We ran spin-polarised G0W0 from HSE06 (with r2SCAN+U's spin-orbit coupling added) on MnGa2S4 in I-4 (start: HSE06) and found that its band gap by G0W0 from HSE06 with spin-orbit coupling is 4.19 eV, its splitting of the conduction edge between the spins by G0W0 from HSE06 with spin-orbit coupling is 0.00 eV and its margin from the conduction edge up to the lowest empty d level by G0W0 from HSE06 with spin-orbit coupling is 0.51 eV.